Simulation summary

## Zn at the Σ13 (31-40)[0001] symmetric tilt grain boundary in hcp Ru, substituting on the most open Ru site, one solute atom per 0.83 nm²
DFT-r2SCAN results
remark: this method missed its lab check
segregation energy relative to a substitutional site in bulk Ru (negative = favorable segregation): -0.70 eV